Computed values

a threefold-coordinated C atom on a top-layer Si site (three C neighbors, one dangling bond) near the polar 4H-SiC/SiO2 interface in model 4 (0.9 Å into the 4H-SiC from interface 1, the Si face, (0001), of 4H-SiC against SiO2, total charge 0, reaction: C-H → bare C + H in a nearby bond) was studied in r²SCAN + transition-state theory with a kT/h prefactor (remark: one path at one site in one model; the same calculation in HSE06 missed its lab check), where its log10 of the ZPE-corrected forward rate constant in s⁻¹ at 125 °C equals -43.5 and its log10 of the ZPE-corrected forward rate constant in s⁻¹ at 400 °C equals -20.2.
Within r2SCAN, an O interstitial defect (O_i) in iridium (Fm-3m) (energetically preferred site, O with 4 neighboring Ir) is found to have a partial charge on oxygen from Bader analysis of -0.89 e and a Bader atomic volume of oxygen of 6.9 Å^3.
A surface Ru atom (bonded to 9 Ru, and to F of the adsorbate; level with the adsorbate-free surface's top heavy atom) beside reacted SiMe3F (split into C2H6FSi (on Ru) and CH3 (on Ru)) on bare Ru(0001) slab (adsorption density 0.99 nm⁻²) was studied in r²SCAN on r²SCAN+rVV10 geometries (remark: other products may be lower), where its atoms-in-molecules (AIM) charge on Ru in the ground state equals 0.08 e and its Bader charge of Ru with the core hole (hole charge included) equals -0.20 e.
Within r²SCAN on r²SCAN+rVV10 geometries, a Si atom (bonded to 3 O and C) of gaseous trimethoxy(propyl)silane (Si(nPr)(OMe)3) (isolated molecular species) is found to have an atoms-in-molecules (AIM) charge on Si in the ground state of 3.10 e and a Bader charge of Si with the core hole (hole charge included) of 2.93 e.
The reaction N-H* + MoO2Cl2 → N-MoO2Cl* + HCl at a full inhibitor layer of 1,2-ethanedithiol (bound by ethanedithiol + NH2* → C2H5S2* + NH3; 3.4 per nm²) on NH2/NH-terminated amorphous Si3N4 (4.3 NH2/nm², 4.3 NH/nm²) (1.16 nm² slab cell, gas phase at 10 Pa) was studied in transition-state theory on HSE06-D3(BJ)//r²SCAN+rVV10 (remark: not checked against measurements; its edge-sharing tetrahedra may be unusually reactive; one patch of a glass that a learned potential made; the reference layer relaxed to a lower form; the slab has a lower form; with estimated vibrations), where its lg(k/s⁻¹) for the reaction starting from the adsorbed state, 400 °C equals 3.5.
Within r2SCAN, ZrO2:(Y,Ta) in the polar Pca2₁ phase, on 6.25% and 6.25% of cation sites respectively (fully relaxed, one Zr28Y2Ta2O64 SQS, uniform switching through the tetragonal P4_2/nmc structure) (remark: the same calculation in r2SCAN+rVV10 missed its lab check; real films switch at far lower fields) is found to have an intrinsic switching field from the maximum slope of the energy path, forward of 10.2 MV/cm and a backward-switching intrinsic Ec, from the steepest gradient of the energy–polarization path of 8.6 MV/cm.
La replacing Ge (LaGe) in cristobalite-like germanium diselenide (I-42d) was studied in HSE06 (remark: not checked against measurements), where its highest stable defect charge state equals 1 e and its lowest stable charge state q equals -1 e.
Within optB86b-vdW on r²SCAN geometries, Sn diffusion by exchange with a vacancy in molybdenum disilicide (I4/mmm) (substituting for Si, as a complex with a vacant Si site) (remark: not checked against measurements; may not be converged with the cell's size) is found to have an Eb(solute–vacancy), with Eb > 0 for attraction of 0.50 eV.
Within PBEsol on r²SCAN+rVV10 geometries, a shorted capacitor of tetragonal (P4mm) KNbO3 (001) between Au(001) electrodes (17 cation planes thick, ending in KO, fcc Au strained to fit the film, abrupt single-domain model) (remark: the same calculation in HSE06 missed its lab check; a band edge is near the Fermi level in r2SCAN+rVV10, so carriers may spill into the film) is found to have an n-type Schottky barrier with polarisation pointing away from the interface of 1.47 eV, a Φn (P pointing toward the interface) of 1.14 eV, a hole barrier height for polarization directed away from the interface of 0.07 eV and a φBp at the interface where P points from the film into the electrode of 0.41 eV.
A complex of a substitutional O dopant and a substitutional Al dopant (OC–AlC) in cubic diamond (carbon) (defect charge of -1) was studied in r2SCAN (remark: such values missed their lab check), where its initial-state C 1s core-level binding energy shift relative to the pristine crystal, averaged over 2 atoms at 3.0 Å from the defect center (lower value of 2 inequivalent site types at that distance) equals -1.10 eV, its mean C 1s BE shift vs. defect-free bulk in the initial-state approximation (3 atoms 3.0 Å from the defect centre, higher-valued of 2 groups at this distance) equals -0.41 eV and its ΔEB(C 1s) w.r.t. perfect bulk (initial-state approx., 1 atom, 3.4 Å from defect center) equals -0.29 eV.
Within r²SCAN+rVV10, the band of the antisymmetric C-H stretch of CH3 bonded to N (6 modes per cell) at the reacting site after the step Ge-H* + Hf(NEtMe)4 → Ge-Hf(NEtMe)3* + HNEtMe on Ge(100)-(2×1)-H phase with all dimers doubly occupied as H–Ge–Ge–H (1.3 nm² supercell) (remark: the product may have lower forms) is found to have an average bond length for the stretching mode of 1.101 angstrom and a Cartesian force constant of the bonded pair projected onto the bond axis of 27.6 eV/Å².
Within HSE06 on r²SCAN geometries, an O atom (bonded to 4 In; 2.70 Å from the defect) at interstitial H (charge -1; as a hydroxyl; nearest metals In at 2.4 Å, In at 2.5 Å, In at 2.5 Å, In at 2.6 Å and In at 3.1 Å) in non-crystalline In–Ga–Zn oxide with [In]:[Ga]:[Zn] = 10:1:1 (remark: such values missed their lab check; a learned potential made the glass; it may ionize in a larger cell; metals trap two of the electrons, and in HSE06 such forms are almost never as stable as charge +1; includes a lasting rearrangement of the glass) is found to have a NQCC C_Q for ¹⁷O of 2.12 MHz.
the transition state of the gas-phase reaction Si(CH3)3(OCH3) + cyclo[OSiH2OSiH2OSiH2OSiH2] → Si(CH3)3(OSiH2OSiH2OSiH2OSiH2OCH3) (singlet path; second reactant: a molecular model of a siloxane ring of four Si; surface modeled: silica) was studied in ωB97X-D3(BJ), where its magnitude of the imaginary vibrational frequency equals 110 cm^-1 and its overall charge on the first reactant's atoms by Hirshfeld (stockholder) partitioning equals 0.14 e.
An O atom (bonded to 1 In, 2 Ga and 1 Zn at 1.99 to 2.19 Å) in non-crystalline In–Ga–Zn oxide with [In]:[Ga]:[Zn] = 3:2:1 (defect-free, melt-quenched sample 2) was studied in r²SCAN with semicore states (remark: such values missed their lab check; a learned potential made the glass), where its NQCC C_Q for ¹⁷O equals 3.46 MHz.
Zr replacing Ga (ZrGa) in ordered Ga0.125Al0.875N (Cm) (atomically ordered alloy) was studied in r²SCAN with HSE06 band edges (remark: a further charge may be stable; this method missed its lab check), where its highest stable defect charge state equals 1 e and its lowest stable charge state q equals 0.00 e.
A complex of a H interstitial defect and C replacing O (H_i–C_O) in bixbyite indium oxide (most stable configuration of each charge state) was studied in DD-r²SCAN (remark: not checked against measurements), where its relaxation volume at charge -1, Fermi level at the top of the valence band equals 7.6 Å^3, its V_rel (q = -1, EF = CBM) equals 1.9 Å^3, its minimum dE_f/dε over defect orientations for biaxial tensile strain in the (001) plane, q = -1, EF at the VBM equals -107 meV/%, its maximum dE_f/dε over defect orientations for biaxial tensile strain in the (001) plane, q = -1, EF at the VBM equals -70 meV/%, its lowest slope of formation energy vs. tensile strain among defect orientations, uniaxial stress along [110], charge -1, Fermi level at the valence band maximum equals -43 meV/% and its formation energy change per unit tensile strain under [110] uniaxial stress, highest value over orientations, q = -1, EF at the valence band maximum equals -22 meV/%.
Within RPBE ΔSCF on r²SCAN+rVV10 geometries, a C atom (in CH3; bonded to 3 H, and to 2 Rh of the surface) of reacted GaMe3 (split into CH3Ga (on Rh) and 2 × CH3 (on Rh)) on bare Rh(111) slab (adsorption density 1.01 nm⁻²) (remark: its lab check passed, but had no case like this; other products may be lower) is found to have a C 1s binding energy (referenced to the Fermi level, calibrated to one measured line) of 283.85 eV.
Within HSE06 + Boltzmann transport with a constant mean free path, Pd3LaS4 (Pm-3n) (after r2SCAN structural relaxation) (remark: the same calculation in r2SCAN missed its lab check; the mean Hall coefficient's sign depends on the scattering that is assumed) is found to have an ordinary RH (295 K, B → 0) of 4.66 ×10⁻¹⁰ m³/C.
The band of the symmetric Si-H stretch of SiH2 bonded to Ge and Si (one mode per cell) at the reacting site after the step Si2H6(g) → Si2H5* + H* (at the two atoms of one dimer (bare Si and bare Ge)) on otherwise H-terminated Si(001)-2×1 (2.4 nm² supercell) was studied in r²SCAN+rVV10 (remark: the product may have lower forms), where its wave number (harmonic) equals 2175 cm^-1, its ν_anh (Morse estimate) equals 2097 cm^-1 and its harmonic band position after H → D exchange equals 1557 cm^-1.
Within PBEsol, the band of the Si-O stretch of OH bonded to Si (mixed with the motion of the slab's own bonds; the higher in wavenumber of 2 such; 5 modes per cell) on α-quartz SiO2(10-10) with 7.6 vicinal silanols per nm² (1.3 nm² cell) (remark: not checked against measurements; rough, from few k-points) is found to have an absolute IR intensity A per cell (E ∥ surface, both directions summed) of 99 km/mol.
Within scalar-relativistic PBE0, the Kr–Zr pair (neutral atoms, isolated) (lowest-lying state found, central collision (b = 0), energy in the centre-of-mass frame) (remark: not checked against measurements) is found to have a distance of closest approach at 1 eV of 2.372 angstrom, a distance of closest approach at 3 eV of 2.111 angstrom, a distance of closest approach at 10 eV of 1.794 angstrom, a distance of closest approach at 30 eV of 1.495 angstrom, a distance of closest approach at 100 eV of 1.175 angstrom and a distance of closest approach at 300 eV of 0.894 angstrom.
Within r²SCAN ΔSCF on r²SCAN+rVV10 geometries, an F atom (bonded to C, and to Ti of the surface; F-C 1.33 Å, F-surface Ti 2.41 Å) of intact adsorbed hexafluorobutadiene on clean (001) face of TiSi2 in the C54 structure (adsorption density 0.64 nm⁻²) (remark: its lab check passed, but had no case like this; the thin slab distorts; the surface is metastable, as it has a lower form; at best metastable, as a reacted form is lower) is found to have a F 1s binding energy (referenced to the Fermi level, calibrated to one measured line) of 689.19 eV.
Within r²SCAN+rVV10//rev-vdW-DF2, the reaction Al(CH3CH(CH2)CH3)* → Al* + CH3CH(CH2)CH3* on Al-terminated γ-TiAl(110) (remark: this method puts whole depositions too far uphill; the slab's lower magnetic state isn't used) is found to have a reaction energy E_rxn, non-interacting separate adsorbates of 1.28 eV.
Within HSE06 ΔSCF on r²SCAN geometries, a Zn atom (neighbours O at 1.89, 1.96 and 2.11 Å; H at 1.59 Å; nearest metal Ga at 2.92 Å; 1.59 Å from the defect) at interstitial H (charge -1; as H on metal; nearest metals Zn at 1.6 Å, In at 1.9 Å, Zn at 2.6 Å, Ga at 3.0 Å and In at 3.3 Å) in amorphous InGaZnO4 (remark: not checked against measurements; a learned potential made the glass; usually not the lowest form at this charge; without the cell's charged background, about 0.2 eV higher per unit of positive charge) is found to have a ΔBE(Zn 2p) relative to the Zn mean in the defect-free film of -0.02 eV.
Within PBEsol, antipolar orthorhombic (Pbca) ZrO2 with Al on 6.25% of the cation sites and compensating vacancies on 1.56% of the O sites (clamped to the polar phase's (111) plane at -1% biaxial strain, in its own lowest orientation, one quasi-random Zr30Al2O63 cell) (remark: not checked against measurements) is found to have a smallest pseudocubic lattice constant of 5.017 angstrom, an intermediate-length cell edge in the pseudocubic setting of 5.055 angstrom and a long-axis lattice parameter of the pseudocubic cell of 5.200 angstrom.
Within transition-state theory on r²SCAN+rVV10, the reaction MoO2Cl2 → MoO2Cl* + Cl* at a full inhibitor layer of (dimethylamino)trimethylsilane (bound by SiMe3(NMe2) → SiC5H14N* + ½ H2; 2.0 per nm²) on bare Mo(110) (1.54 nm² cell, gas at 10 Pa) (remark: not checked against measurements; an upper limit; the inhibitors move aside, over an unknown barrier; with estimated vibrations) is found to have a log10(r_net / s⁻¹) per site at 250 °C, competing reactions neglected of 4.2, a log10(r_net / s⁻¹) per site at 400 °C, competing reactions neglected of 4.2 and a log10(r_net / s⁻¹) per site at 550 °C, competing reactions neglected of 4.1.
[Al(OH)(H2O)5]²⁺ dissolved in water (singlet octahedral complex) was studied in ωB97M-V/SMD//B3LYP-D4 with no outer waters, where its highest occupied MO energy equals -10.980 eV, its E_LUMO (possibly a diffuse state) equals 0.263 eV, its solvation free energy (continuum model) equals -978.7 kJ/mol and its electric dipole moment with respect to the center of mass equals 7.22 D.
Within PBEsol ΔSCF on r²SCAN geometries, a Hf atom (bonded to 5 O at 1.99 to 2.21 Å and 1 N at 2.17 Å; bonded to the added O; 2.2 Å into the monoclinic HfO2(010) from the electrode's outer plane) at interstitial O (2.1 Å into the monoclinic HfO2(010) from the electrode's outer plane) in a stack of TiN(001)–monoclinic HfO2(010)–TiN(001) sandwich structure (remark: atoms' shifts narrowly missed their lab check; one small model of the interface; the stack has a lower, rebuilt form; includes a wider rearrangement of the stack; atoms move off their sites; without the defect, a final state screened by an electron from the metal, up to 1 eV under the poorly screened one; a final state screened by an electron from the metal, up to 1 eV under the poorly screened one; the frozen core made Hf's shifts 21% too large in test molecules) is found to have a XPS binding-energy shift of Hf 4f from the same atom's defect-free value of -0.69 eV, an initial-state Hf 4f binding energy shift relative to the same atom in the defect-free structure of -0.83 eV and a contribution of final-state screening to the hafnium 4f XPS shift compared with the same atom without the defect of 0.14 eV.
The reaction HfCp2Me2 → Hf(C5H5)2Me* + Me* (HfCp2Me2 = bis(cyclopentadienyl)dimethylhafnium) on OH-terminated amorphous Al2O3 (7.2 OH nm⁻²) (1.11 nm² surface unit cell) was studied in r²SCAN+rVV10 (remark: not checked against measurements; one patch of a glass that a learned potential made; other bonds change too; the slab has a lower form), where its adsorbed-product state energy with respect to the isolated reactants (with annealing of the surface) equals -1.53 eV.
The reaction Si-Si + NH3 → Si-NH2 + H-Si of one molecule with one Si-Si bond in a-Si:H supercell of composition H12Si108 (hydrogen atomic fraction 10%) (one typical bond, r = 2.36 Å, CN = 4 for the attacked Si and 4 for the leaving Si, all neighbors Si, leaving-atom angles to the bond 88°/102°/111°) was studied in PBE0-D3(BJ) on r²SCAN+rVV10 geometries (remark: a learned potential made the glass), where its calculated band gap Eg at Γ of the pristine host (no molecule present) equals 2.23 eV and its calculated Γ–Γ gap of the periodic cell at the reactant-complex geometry equals 2.21 eV.
Within PBEsol ΔSCF on r²SCAN+rVV10 geometries, a C atom (bonded to 3 H and Si; one of 3 alike) of intact adsorbed SiHMe3 on amorphous HfO2 with a surface OH density of 6.7 nm⁻² (adsorption density 0.84 nm⁻²) (remark: not checked against measurements; one small patch, and a learned potential made the glass) is found to have a core-level C 1s binding-energy shift (relative to C bonded to 3 H and Si in gaseous SiHMe3) of -0.95 eV.
Within HSE06 on r²SCAN geometries, an O atom (bonded to 1 In, 1 Ga and 1 Zn at 1.81 to 2.08 Å) in non-crystalline In–Ga–Zn oxide with [In]:[Ga]:[Zn] = 1:2:1 (defect-free, melt-quenched sample 1) (remark: such values missed their lab check; a learned potential made the glass) is found to have a NQCC C_Q for ¹⁷O of 5.17 MHz.